{"compound": "Ca₄AuAgN₂ (calcium gold silver nitride)", "space_group": "Amm2, No. 38", "method": "HSE06", "remark": "doubtful: it includes the strain energy of another functional's geometry", "energy of formation [eV/atom]": -0.66}
{"compound": "Ca-Ir compound Ca₄Ir", "space_group": "Pm3̄m, No. 221", "method": "r2SCAN+SOC", "density of states within about 0.4 eV of the Fermi level [states/eV per atom]": 0.620}
{"compound": "Ti-Ir compound Ti₃Ir", "space_group": "Fm3̄m, No. 225", "method": "mBEEF", "density of states within about 0.4 eV of the Fermi level [states/eV per atom]": 1.440}
{"compound": "MnFeSi₂ (manganese iron silicide)", "space_group": "P4/mmm, No. 123", "system": "ruthenium incorporated on the iron sublattice, on 1 of 8 sublattice sites", "method": "optPBE-vdW", "density of states within about 0.4 eV of the Fermi level [states/eV per atom]": 0.717}
{"compound": "CuPN2", "space_group": "I-42d", "method": "HSEsol", "computed widest gap near the Fermi level [eV]": 3.293, "computed gap between filled and empty levels [eV]": 3.293}
{"compound": "Au-Zn compound Au₅Zn₂", "space_group": "C2/c, No. 15", "system": "(110) face, 9.1 Å thick", "method": "r2SCAN+SOC", "remark": "doubtful: it includes the strain energy of another functional's geometry", "surface energy [J/m2]": 0.93}
{"compound": "MgV2O5", "space_group": "Cmcm", "method": "r2SCAN", "remark": "doubtful", "hole mass (harmonic mean over directions) [m_e]": 5.503}
{"compound": "orthorhombic ZnSiN₂", "space_group": "Pna2₁, No. 33", "system": "arsenic incorporated on the nitrogen sublattice (site 2 of 2), on 1 of 16 sublattice sites", "method": "PBEsol", "substitution energy [eV]": 4.01}